We ran SevenNet-0 (machine-learned potential) on Sn2HfSiO8 (space group Cmm2) and found that its energy of formation is -2.3 eV/atom.
When In₂GaB₃N₆ (space group Cm) is calculated with PET-MAD-S 1.6 (machine-learned potential), the energy of formation is -0.3 eV/atom.
We ran MACE-MPA-0 (machine-learned potential) on CaPdCdGa₂ (space group P4/nmm) and found that its energy of formation is -0.5 eV/atom.
We ran PBE on Mg₅ZnS₆ (space group Cmmm) and found that its energy of formation is -1.3 eV/atom.
When TiCoCu₂Al₈ (space group P422) is calculated with RPBE (remark: doubtful: it includes the strain energy of another functional's geometry), the energy of formation is -0.1 eV/atom.
We ran PET-MAD-S 1.6+D3(BJ) (machine-learned potential) on GaAl₂F₉ (space group P4/mmm) and found that its energy of formation is -3.5 eV/atom.
We ran SCAN on Fe2CS (space group Pmc21) (remark: doubtful: it includes the strain energy of another functional's geometry) and found that its energy of formation is 0.2 eV/atom.
We ran LAK on Ti₃Pb₃S₂O₂ (space group C2) (remark: doubtful: it includes the strain energy of another functional's geometry) and found that its energy of formation is -1.1 eV/atom.